* clean (0001) surface of ruthenium, reaction Hf(NMe2)4 → Hf(NMe2)3* + NMe2* (Hf(NMe2)4 = tetrakis(dimethylamido)hafnium) at a full inhibitor layer of hexanethiol (bound by HexSH → C6H13S* + ½ H2; 5.7 per nm²), less one molecule per cell,, at a gas pressure of 10 Pa, in a 1.57 nm² simulation cell: transition-state theory on rev-vdW-DF2//r²SCAN+rVV10 (remark: not checked against measurements; a structure isn't fully relaxed; from a constrained structure, not a true saddle; with estimated vibrations) log10 of the rate constant from the adsorbed state in s⁻¹ at 250 °C -56.9
* clean (110) surface of tungsten, reaction Mo(NtBu)2(NMe2)2 → Mo(NtBu)(NMe2)2* + NtBu* (Mo(NtBu)2(NMe2)2 = bis(tert-butylimido)bis(dimethylamido)molybdenum) at a full inhibitor layer of 3-hexyne (bound by hexyne → C6H9* + ½ H2; 3.4 per nm²), at a gas pressure of 10 Pa, in a 1.48 nm² simulation cell: transition-state theory on optB88-vdW//r²SCAN+rVV10 (remark: not checked against measurements; from a constrained structure, not a true saddle; its electronic state is in doubt; with estimated vibrations) log10 of the rate constant from the adsorbed state in s⁻¹ at 250 °C -61.9
* amorphous SiO2 with 4.1 OH/nm², reaction [C4H10O2Si]H* + Hf(NMe2)4 → [C4H10O2Si]Hf(NMe2)3* + HNMe2 (Hf(NMe2)4 = tetrakis(dimethylamido)hafnium) at a full inhibitor layer of butyltrihydroxysilane (bound by Si(nBu)(OH)3 + H* → SiC4H11O2* + H2O; 2.8 per nm²), less one molecule per cell,, at a gas pressure of 10 Pa, in a 1.45 nm² simulation cell: transition-state theory on ωB97M-V//r²SCAN+rVV10 (remark: not checked against measurements; from a constrained structure, not a true saddle; one patch of a glass that a learned potential made; the slab has a lower form; with estimated vibrations) log10 of the rate constant from the adsorbed state in s⁻¹ at 250 °C 11.8
* amorphous HfO2 with 6.7 OH per nm², reaction [C5H9O2]* + Hf(NMe2)4 → NMe2* + [C5H9O2]Hf(NMe2)3* (Hf(NMe2)4 = tetrakis(dimethylamido)hafnium) at a full inhibitor layer of pivalic acid (bound by tBuCOOH + OH* → C5H9O2* + H2O; 3.3 per nm²), less one molecule per cell,, 1.19 nm² cell, gas at 10 Pa: transition-state theory on rev-vdW-DF2//r²SCAN+rVV10 (remark: not checked against measurements; from a constrained structure, not a true saddle; one patch of a glass that a learned potential made; with estimated vibrations) log10 of the rate constant from the adsorbed state in s⁻¹ at 250 °C -0.7
* a-Si3N4 surface bearing 4.3 NH2 groups and 4.3 NH groups per nm², reaction [C2H3O2]* + Ru(acac)3 → acac* + [C2H3O2]Ru(acac)2 (Ru(acac)3 = tris(acetylacetonato)ruthenium) at a full inhibitor layer of acetic acid (bound by AcOH + NH2* → C2H3O2* + NH3; 4.3 per nm²), at a gas pressure of 10 Pa, in a 1.16 nm² simulation cell: transition-state theory on rev-vdW-DF2//r²SCAN+rVV10 (remark: not checked against measurements; crowded by its periodic images; from a constrained structure, not a true saddle; its edge-sharing tetrahedra may be unusually reactive; one patch of a glass that a learned potential made; the slab has a lower form; with estimated vibrations) log10 of the rate constant from the adsorbed state in s⁻¹ at 250 °C -29.1
* amorphous Al2O3 with 7.2 OH/nm², reaction O-H* + Ru(tmm)(CO)3 → O-Ru(CO)3(tmm·H)* (Ru(tmm)(CO)3 = tricarbonyl(trimethylenemethane)ruthenium) at a full inhibitor layer of aniline (bound by aniline + OH* → C6H6N* + H2O; 4.5 per nm²), at a gas pressure of 10 Pa, in a 1.11 nm² simulation cell: transition-state theory on rev-vdW-DF2//r²SCAN+rVV10 (remark: not checked against measurements; from a constrained structure, not a true saddle; one patch of a glass that a learned potential made; the slab has a lower form; with estimated vibrations) log10 of the rate constant from the adsorbed state in s⁻¹ at 250 °C -70.5